compound & symmetry & system & theory & remark & result \\
\hline
Ti$_2$FeIr$_2$CuGa$_2$ & P$\bar{4}$m2 & - & BEEF-vdW & - & formation energy -0.52 eV per atom \\
ZrNbSnS$_6$ & P3m1 & - & optPBE-vdW & doubtful: it includes the strain energy of another functional's geometry & formation energy -1.10 eV per atom \\
Hf2SiPTe2 & P-4m2, tetragonal & - & HSE06 & doubtful: it includes the strain energy of another functional's geometry & formation energy -0.92 eV per atom \\
Co$_2$Pt$_4$AuCu & P4mm & - & PBEsol & - & DOS near E$_F$ (about ±0.2 eV) 0.883 states/eV per atom; degree of spin polarisation around E$_F$ -47.64 %; G$_H$ 81.81 GPa; modulus of elasticity (Hill average) 220.1 GPa; stiffness matrix element C11 407.4 GPa; stiffness matrix element C12 129.4 GPa \\
CaB$_2$O$_3$F$_2$ & P31m & - & PBEsol & - & electron effective mass m* 0.62 mₑ \\
RaSr$_2$RhO$_5$ & Immm & - & PET-MAD-S 1.6 (machine-learned potential) & - & atomic volume 15.4 Å^3/atom \\
NiAlAsSe & R3m & - & PET-OMat-S (machine-learned potential) & - & stiffness matrix element C44 11.70 GPa; Poisson's ratio (Hill) 0.376; polycrystalline longitudinal sound velocity 4.484 km s⁻¹; transverse elastic wave velocity in the polycrystal 2.001 km s⁻¹; Debye temperature from elastic constants 243.6 K \\
C$_2$H$_4$O$_2$SSe & Pc & -2% uniaxial strain along [010] & rVV10 & - & hole eff. mass (directional harmonic avg.) 1.550 mₑ; strain energy 0.328 meV/atom; applied uniaxial stress (σ > 0 for tension) -0.459 GPa \\
Pb2Be2S3Se & R3m & - & MACE-MPA-0+D3(BJ) (machine-learned potential) & doubtful: it relaxed to a cell whose proportions differ from the given one's by over 8% & formation energy -0.50 eV per atom \\
AuNiS$_2$ & C2/c & - & r2SCAN & - & DOS near E$_F$ (about ±0.2 eV) 0.469 states/eV per atom \\
Cd$_2$CoC$_{10}$N$_4$O$_8$H$_{14}$Cl$_4$ & P$\bar{1}$ & - & DSH & - & calculated bandgap 6.13 eV \\
Ga$_3$AlSe$_2$S$_2$ & P3m1 & -1.2% uniaxial strain along [1-100] & HSE06+D3 & - & lattice parameter a 3.635 Å; cell length c 16.27 Å; D$_{calc}$ 4.057 g/cm³; average nearest-neighbor distance 2.378 Å; minimum first-shell coordination distance d$_{min}$ of Al 2.320 Å; longest Al–neighbour distance in the first coordination sphere 2.497 Å \\
RuCoAl & Cmcm & - & WC & - & DOS near E$_F$ (about ±0.2 eV) 0.932 states/eV per atom; degree of spin polarisation around E$_F$ -14.09 %; largest single-site spin moment (m$_{max}$) 1.509 μB \\
FeBiO4 & I41/a & - & r2SCAN & - & formation energy -1.15 eV per atom \\
BaSr$_2$CdSb$_2$O & I4mm & - & MACE-MPA-0 (machine-learned potential) & without LO-TO splitting & maximum zone-center phonon frequency (no LO-TO splitting) 241 cm^-1 \\
ordered Al$_{0.5}$Ga$_{0.5}$Te & Cm & - & LDA & doubtful: it includes the strain energy of another functional's geometry & formation energy -0.31 eV per atom \\
Au$_4$Ni$_2$Li$_3$ & C2/m & - & PET-OMat-S (machine-learned potential) & - & atomic volume 14.7 Å^3/atom \\
K$_2$MnFeC$_6$N$_6$ & Fm$\bar{3}$m & - & PBEsol & - & DOS near E$_F$ (about ±0.4 eV) 0.265 states/eV per atom; degree of spin polarisation around E$_F$ -91.07 %; largest single-site spin moment (m$_{max}$) 0.800 μB \\
SnZrO$_3$ & Amm2 & +0.5% biaxial strain in the (010) plane & HSE06 & - & calculated bandgap 2.93 eV \\
MgMnF$_6$ & P312 & - & WC & doubtful & hole eff. mass (directional harmonic avg.) 5.152 mₑ \\
NbS$_2$ & P$\bar{6}$m2 & at 2 GPa & LDA & - & DOS near E$_F$ (about ±0.2 eV) 0.904 states/eV per atom; mean Fermi speed 2.539 10⁵ m/s \\
AgCuF$_3$ & Pm$\bar{3}$m & - & PBEsol & - & DOS near E$_F$ (about ±0.2 eV) 0.327 states/eV per atom \\
TaSn$_2$ & P6$_2$22 & - & r2SCAN & - & DOS near E$_F$ (about ±0.2 eV) 0.478 states/eV per atom; G$_H$ 76.34 GPa; modulus of elasticity (Hill average) 191.0 GPa; total-energy difference E − E_Fddd 123.1 meV/atom; Poisson's ratio (Hill) 0.251; polycrystalline longitudinal sound velocity 4.513 km s⁻¹ \\
Ag$_6$SbPTe$_6$ & R3m & - & PBEsol+D3(BJ) & - & calculated bandgap 0.30 eV \\